Simulation summary

With PBEsol, we obtain for migration of the complex of substitutional Si and a vacancy on Ni sites along the Σ3 (111) symmetric tilt grain boundary about [1-10] in CsCl-structured NiAl (remark: not checked against measurements; a path might leave an antisite behind; the defect's lowest form includes an antisite, and might come apart; a lower path may exist) a lowest-direction migration energy relative to bulk of -0.22 eV and a migration barrier in the easiest direction minus the bulk's, plus the segregation energy of -1.47 eV.
With LAK on r2SCAN geometries, we obtain for an O atom (bonded to 2 In and 1 Ga; 2.31 Å from the defect) at an O vacancy with one H 3.5 Å away (charge -1; as H on metal; the missing O was bonded to 1 In and 2 Ga; the metals nearest to the vacant site are In at 1.5 Å, Ga at 1.7 Å, In at 2.6 Å, Ga at 2.9 Å and Ga at 3.2 Å) in amorphous In-Ga-Zn oxide (In:Ga:Zn = 1:2:1) (remark: such values missed their lab check; a learned potential made the glass; metals trap two of the electrons, and in HSE06 such forms are almost never as stable as charge +1) an electric quadrupole coupling constant C_Q of the O-17 nucleus of 3.23 MHz.
Calculations on O_i defect in amorphous In-Ga-Zn oxide, cation ratio In:Ga:Zn = 2:1:2 (at a site where it rests at charge 0 as a peroxide ion, with O bonded to Ga at 1.97 Å, In at 2.24 Å, and O bonded to Zn at 1.98 Å, Zn at 2.00 Å, Zn at 2.43 Å) with DD-PBE0 (remark: a learned potential made the glass; not checked against measurements, and a related check on crystals missed; a single hole may be bound too weakly; one site in one model; a lower form exists; includes a lasting rearrangement of the glass) yield an Ec − ε(-1/-2) of 1.62 eV and an ε(-1/-2) − Ev of 1.45 eV.
Calculations on the gas-phase dissociative electron attachment e⁻ + AsMe2(tBu) → AsMe2⁻ + tBu with ωB97M-V//ωB97X-D3(BJ) (remark: not checked against measurements) yield a thermodynamic threshold energy at 0 K of 1.79 eV.
With r2SCAN+rVV10, we obtain for an N atom (in a molecule with no bond to the surface; bonded to C and W; one of 2 alike) of intact adsorbed W(NtBu)2(NMe2)2 on β-Si3N4(0001) with 6.0 NH2 and 6.0 NH per nm² (coverage 0.67 per nm²) an interatomic distance between bonded N and C atoms of 1.44 Å, an interatomic distance between bonded N and W atoms of 1.77 Å and a z coordinate relative to the highest non-hydrogen atom of the slab without adsorbate of 3.9 Å.
With r2SCAN ΔSCF on r2SCAN+rVV10 geometries, we obtain for an O atom (bonded to C, and to In of the surface; accepting an H bond from O) of intact adsorbed hexafluoroacetylacetone (enol) on bare InP(110) surface (coverage 0.68 per nm²) (remark: not checked against measurements) a ΔEB(O 1s) vs. O bonded to C in gas-phase Hhfac of -2.82 eV, an initial-state part of the O 1s shift (relative to O bonded to C in gaseous Hhfac) of -1.00 eV and a final-state effect on the O 1s binding-energy shift with respect to O bonded to C in gaseous hexafluoroacetylacetone of -1.82 eV.
Calculations on the complex formed by an O monovacancy and F on the O site in hafnon (HfSiO4) (charge -2, spin 1/2, about Cs symmetry, nucleus: O with 1 Si at 1.75 Å and 2 Hf at 2.08 to 2.20 Å, 3.91 Å from the atom with the most spin, mean of 2 alike) with PBEsol on HSE06 geometries (remark: the sign means little, as η is near 1) yield a ¹⁷O NQCC of -2.81 MHz.
Calculations on an O atom (bonded to 4 In; 3.82 Å from the defect) at interstitial H (charge -1; as a hydroxyl; nearest metals In at 2.6 Å, In at 2.7 Å, In at 2.7 Å, In at 2.9 Å and In at 3.5 Å) in amorphous-phase In2O3 with HSE06 on r2SCAN geometries (remark: such values missed their lab check; a learned potential made the glass; it may ionize in a larger cell; metals trap two of the electrons, and in HSE06 such forms are almost never as stable as charge +1; includes a lasting rearrangement of the glass) yield an electric quadrupole coupling constant C_Q of the O-17 nucleus of 2.51 MHz.
With PBEsol, we obtain for hexagonal Co (P6_3/mmc) (under a constant hydrostatic pressure of 8 GPa, in tension along [0001], other stresses relaxed, stress and strain counted from the hydrostatic state) a transverse strain perpendicular to the loading direction and to [2-1-10] at 1% tensile strain of -0.2 %, a transverse strain perpendicular to the loading direction and to [2-1-10] at 2.5% tensile strain of -0.5 %, a transverse strain perpendicular to the loading direction and to [2-1-10] at 5% tensile strain of -1.0 %, a transverse strain perpendicular to the loading direction and to [2-1-10] at 7.5% tensile strain of -1.4 % and a transverse strain perpendicular to the loading direction and to [2-1-10] at 10% tensile strain of -1.7 %.
Calculations on polar orthorhombic (Pca21) HfO2 with Al on 6.25% of the cation sites and Ta on 6.25% of the cation sites (clamped to the polar phase's (001) plane at -2% biaxial strain, in its own lowest orientation, one quasi-random Hf28Al2Ta2O64 cell) with r2SCAN+rVV10 yield a volume/cation of 32.81 Å³ and a (σxx + σyy)/2 with z along the plane normal, tensile positive of 0.7 GPa.
Calculations on Ga migration by the vacancy mechanism in ZrB2 (P6/mmm) (on Zr's site, paired with a vacancy of Zr) with r2SCAN yield a Bader charge of Ga in the lowest-energy configuration of 0.61 e, a μ(Ga) in the lowest-energy state of 0 μB, a defect relaxation volume in the ground state of -2.1 Å³ and a shortest Ga–B interatomic distance in the most stable configuration of 2.07 Å.
With PBEsol, we obtain for O-deficient orthorhombic Pca2_1 ZrO2 with uncompensated vacancies on 1.56% of the O sites ((111) film at +2% biaxial strain, Zr32O63 cell, uniform polarization reversal through the tetragonal structure) (remark: not checked against measurements) an energy barrier to polarisation reversal, ΔEb of 30.7 meV per formula unit, an energy difference between the reversed and initial states at fixed dopant positions of 2.2 meV per formula unit and a spontaneous polarization Ps (half the switched charge along c) of 49.7 μC/cm².